crystal & space group & system & theory & result \\
\hline
tetragonal perovskite barium titanate & - & Hf$_{\mathrm{Ti}}$, 25% Hf-doped & HSE06 & a-axis lattice constant 4.015 angstrom; lattice constant c 4.077 angstrom; mean distance between the dopant and its 6 nearest neighbours 2.074 angstrom; volume change per atom 2.264 % \\
Ni$_2$PdPt & P4mm & - & r2SCAN & a-axis lattice constant 2.697 angstrom; lattice constant c 7.121 angstrom \\
Hf6TiC7 & R-3m & - & r2SCAN & a-axis lattice constant 3.255 angstrom; lattice constant c 55.68 angstrom \\
CrGaPt$_6$ & P4/mmm & Cd$_{\mathrm{Ga}}$, sublattice concentration 1/4 & r2SCAN & a-axis lattice constant 3.916 angstrom; lattice constant c 7.831 angstrom; mean distance between the dopant and its 12 nearest neighbours 2.821 angstrom; volume change per atom 0.871 % \\
MoNi2Zn & - & (110) film, about 7 Å thick & PBEsol & a-axis lattice constant 3.707 angstrom; lattice constant b 7.044 angstrom; average nearest-neighbour interatomic distance 2.469 angstrom; separation of the outermost nuclei along the surface normal 5.832 angstrom \\
Ba2Pt6BSb & R-3m & - & r2SCAN & a-axis lattice constant 6.119 angstrom; lattice constant c 18.87 angstrom \\
ordered Sr$_{0.5}$Ca$_{0.5}$Ag & P4/mmm & - & r2SCAN & a-axis lattice constant 3.806 angstrom; lattice constant c 7.544 angstrom \\
GaIn$_2$P$_3$ & Pmn2$_1$ & Zn$_{\mathrm{Ga}}$, sublattice concentration 1/4 & r2SCAN & a-axis lattice constant 4.053 angstrom; lattice constant b 12.17 angstrom; lattice constant c 5.777 angstrom; mean distance between the dopant and its 4 nearest neighbours 2.392 angstrom; volume change per atom -0.315 % \\
ordered Zr$_{0.25}$Ti$_{0.75}$Ge$_{0.75}$Si$_{1.25}$ & P2 & Al$_{\mathrm{Ge}}$ (next to 2 Ge, 7 Si, 3 Ti and 2 Zr), sublattice concentration 1/9 & r2SCAN & a-axis lattice constant 4.941 angstrom; lattice constant b 8.508 angstrom; lattice constant c 5.030 angstrom; mean distance between the dopant and its 14 nearest neighbours 2.915 angstrom; volume change per atom 0.132 % \\
AlFe$_2$Si & P4/mmm & - & r2SCAN & a-axis lattice constant 2.778 angstrom; lattice constant c 5.580 angstrom \\
ordered Hf$_{1.5}$Ti$_{1.5}$CN$_2$ & P4mm & Se$_{\mathrm{N}}$ (site 3 of 4), sublattice concentration 1/16 & r2SCAN & a-axis lattice constant 3.148 angstrom; lattice constant c 13.60 angstrom; mean distance between the dopant and its 6 nearest neighbours 2.497 angstrom; volume change per atom 2.979 % \\
Al$_2$CuNi & Fm$\bar{3}$m & Li$_{\mathrm{Cu}}$, sublattice concentration 1/8 & r2SCAN & a-axis lattice constant 5.813 angstrom; mean distance between the dopant and its 8 nearest neighbours 2.521 angstrom; volume change per atom 0.177 % \\